## HgNb2Rh4Zn [No. 65]
MS1 results
density of states within about 0.4 eV of the Fermi energy: 0.383 states/eV per atom